DFT results

We ran vdW-DF on Mg2Zn5O7 (Imm2) (Imm2 order with 43% unlike pairs) and found that its energy relative to the Imm2 order with 29% unlike pairs is -4.485 meV/atom.